alpha-ThSi2-type LaSi2, (110)-oriented surface
functional: DFT-r2SCAN
surface energy: 0.83 J/m²

LiZn2F5 (#63)
functional: DFT-HSE06
calculated smallest valence-to-conduction band separation at the same k-point: 6.92 eV

Zr3Re10N20 (#51)
functional: DFT-r2SCAN
net magnetic moment μ: 0.00 Bohr magnetons per atom

Sc3Zr6Hg4B16 (#164)
functional: DFT-r2SCAN
volumetric mass density: 7.72 g/cc
energy above the lowest-energy combination of other phases: 21 meV per atom
E_coh: 5.95 eV/atom
density of states at the Fermi energy: 0.18 per eV per atom

Zr6Pd16Si7 (#160)
functional: DFT-r2SCAN
incompressibility: 173 GPa

AgFe(CO3)(SeO3) (#146), (01-12)-oriented surface
functional: r2SCAN+U+rVV10
remark: may be polar
surface energy: 0.54 J/m²

Ru2PtGa3 (Cmmm), (010) surface
functional: DFT-r2SCAN
work function: 4.74 eV

Co2MnN3 (#119)
functional: DFT-r2SCAN
maximum local moment m_max: 2.17 μ_B
magnetization: 0.00 T
absolute DOS spin polarization at E_F: 0.00 %

YZrFe6B4 (#47)
functional: DFT-r2SCAN
heat of formation: -0.26 eV/atom

K5As4 (#1)
functional: r2SCAN+rVV10
net magnetic moment μ: 0.00 Bohr magnetons per atom

Cr2N (#60)
functional: DFT-r2SCAN
heat of formation: -0.45 eV/atom
experimental value: Cr2N (P-31m): formation enthalpy = -25.2 kcal/mol (298 K)

Hf3Au2B4 (P-3m1)
functional: DFT-r2SCAN
heat of formation: -0.81 eV/atom

Rh2InAl (#123)
functional: r2SCAN+rVV10
net magnetic moment μ: 0.00 Bohr magnetons per atom

Ba3SrSi2 (P21/m), (101) surface
functional: DFT-PBEsol
remark: perhaps lowered by a distortion
surface energy: 0.56 J/m²

HfFeSi2 (#55)
functional: DFT-r2SCAN
calculated electronic band gap: 0.00 eV

In5Ga2AlAs8 (I-4m2)
functional: the study of doping limits (r2SCAN, against HSE06's band edges)
VBM-referenced Fermi energy at the hole-doping limit: -0.46 eV
n-type doping limit below the conduction band minimum: -0.91 eV